Calculated properties

NaNi7Bi [P4/nmm]; r²SCAN+rVV10; density: 7.96 g cm⁻³; energy above the convex hull of competing phases: 90 meV per atom; crystal binding energy relative to isolated atoms: 4.22 eV per atom; D(E_F): 0.93 per eV per atom
monoclinic Cu3Ga2IrO6 [C2/m]; r²SCAN; compression modulus: 176 GPa
monoclinic ordered CdSnAs1.5P0.5 [C2]; r²SCAN+rVV10; density: 5.47 g cm⁻³; energy above the convex hull of competing phases: 2 meV per atom; crystal binding energy relative to isolated atoms: 2.96 eV per atom
olivine-type Mg2SnS4; r²SCAN; density: 3.22 g cm⁻³; energy above the convex hull of competing phases: 10 meV per atom; crystal binding energy relative to isolated atoms: 3.78 eV per atom; vs experiment: density 3.237 g/cm³ (orthorhombic, single crystal, calculated from X-ray cell)
hexagonal Hf2ZrB6 [P6/mmm]; r²SCAN; mean atomic volume: 10 A^3/atom
mazorite (tribasic barium phosphate); r²SCAN; E_ST(h⁺): 0.87 eV; separation between the STH level and the top of the valence band: 2.22 eV; depth of the self-trapped hole level on O: 2.22 eV
Ag15Pd2Ir15S32 [Pm]; r²SCANh; net spin moment: 0.0 μB per atom
ScAlTe3 [Cmc21], neutral Te vacancy, Te-rich; HSE06+D3; defect formation energy: 3.2 eV
hexagonal ZnSc2Ga2O7 [P6_3mc]; r²SCAN; net spin moment: 0.0 μB per atom
orthorhombic OsGa2 [Fddd]; r²SCAN+rVV10; mean atomic volume: 14 A^3/atom
orthorhombic LaTa3O9 [Pnma]; r²SCAN; G: 104 GPa; Young's modulus (Y): 263 GPa
tetragonal TlBa4InTa2O12(1 2 1) slab [I4_1/a]; r²SCAN; surface energy per unit area: 1.3 J/m²
rhombohedral LiAlZr6I12 [R-3]; HSE06; theoretical smallest valence-to-conduction band separation at the same k-point: 0.52 eV
trigonal MgSi4C4O(0001) slab [P-3m1]; r²SCAN+rVV10; VBM depth below vacuum: 3.0 eV
monoclinic Cu11Au7Si2(1 1 1) slab [C2]; r²SCAN; surface energy per unit area: 1.2 J/m²
Hf2Ir2SnTe [P-4m2], (112) surface; r²SCAN (remark: on (112), next to Hf and Ir); r2SCAN final-state (FS) energy of CH4 split into neighbouring adsorbates: -0.76 eV
rhombohedral In2Ti10N9 [R-3m]; r²SCAN; density: 5.99 g cm⁻³; energy above the convex hull of competing phases: 18 meV per atom; crystal binding energy relative to isolated atoms: 6.21 eV per atom; D(E_F): 0.38 per eV per atom
rhombohedral Ac4Cu3WO12 [R-3c], ion: O, by: vacancy, directions: 3; r²SCAN+U (on a learned potential's structures, which DFT didn't relax again where its forces were small, with any size correction from that potential's own relaxations) (remark: here with no correction for the supercell's size); 3D O vacancy migration barrier: 0.60 eV
MoTe2O7 [P21/c]; r²SCAN; compression modulus: 29 GPa
trigonal Ni2Ga3 [P-3m1]; r²SCAN; mean energy for a set of vacant lattice sites: 1.29 eV
orthorhombic Ta3S2 [Aem2]; r²SCAN; density: 11.00 g cm⁻³; energy above the convex hull of competing phases: -45 meV per atom; crystal binding energy relative to isolated atoms: 6.84 eV per atom; D(E_F): 0.07 per eV per atom
Cs3K2Sr2Ta2O8F3 [C2/m]; PBE0; theoretical bandgap energy: 5.9 eV
orthorhombic Hf2Be2PbTe2 [Cmmm]; r²SCAN+rVV10; theoretical bandgap energy: 0.0 eV
cubic trititanium tetranitride (Ti3N4) [Pm-3m], (1 1 0) slab; r²SCAN; surface energy per unit area: 1.2 J/m²
monoclinic La6GeTe7 [P2_1]; HSE06; theoretical smallest valence-to-conduction band separation at the same k-point: 0.69 eV
rhombohedral LiAlNb2Se4Cl3(0001) slab [R3]; r²SCAN+rVV10; surface energy per unit area: 0.1 J/m²
orthorhombic nickel bismuthide (NiBi) [Pmma]; r²SCAN+rVV10; compression modulus: 74 GPa
triclinic rhenium ditelluride (ReTe2) [P-1]; rev-vdW-DF2; mean atomic volume: 26 A^3/atom
CeThO4 [P4/mmm]; PBEsol; density: 8.80 g cm⁻³; energy above the convex hull of competing phases: 8 meV per atom
monoclinic PbTi2O6 [C2/m]; G0W0@r²SCAN (with r²SCAN's spin-orbit coupling added); theoretical G0W0+SOC direct band gap: 2.44 eV; theoretical E_g,dir − E_g (G0W0+SOC): 0.18 eV
orthorhombic BaPaW2N6 [Cmcm]; r²SCAN+rVV10; surface energy for the energetically favored orientation and termination: 0.93 J/m²; WF of the most easily formed facet in its most stable termination: 1.43 eV
monoclinic NiTi7O16 [P2_1/m]; r²SCAN; net spin moment: 0.0 μB per atom